formula & symmetry & case & theory & remark & result \\
\hline
intermetallic Ti2Cd & I4/mmm & - & RPBE + Boltzmann transport with electron-phonon scattering & the same calculation in r2SCAN missed its lab check & electrical resistivity due to phonon scattering at 295 K, current along a 39.9 uOhm cm; phonon-limited electrical resistivity along c at 295 K 45.1 uOhm cm; phonon-limited resistivity 3/Tr(σ) at 295 K 41.5 uOhm cm; phonon-limited electron mean free path at 295 K, calculated as ρλ divided by the phonon-limited resistivity 5.35 nm \\
bixbyite In2O3 & - & Al-for-In substitution (AlIn), in its lowest form at each charge & HSE06 hybrid DFT & the supercell may bias an open shell's anisotropy; not checked against measurements & hydrostatic strain-induced shift in formation energy for charge state q = +1 at ΔV/V = -1.5%, with EF at the valence band maximum -164 meV; hydrostatic strain-induced shift in formation energy for charge state q = +1 at ΔV/V = +1.5%, with EF at the valence band maximum 156 meV; formation energy shift for q = +1 at EF = EV under -2% in-plane biaxial strain on (001), energetically preferred orientation -251 meV; formation energy shift for q = +1 at EF = EV under +2% in-plane biaxial strain on (001), energetically preferred orientation 215 meV; E_form(ε = -1%) − E_form(ε = 0), uniaxial σ ∥ [110], q = +1, EF = EV, lowest-energy orientation -70 meV; E_form(ε = +1%) − E_form(ε = 0), uniaxial σ ∥ [110], q = +1, EF = EV, lowest-energy orientation 22 meV \\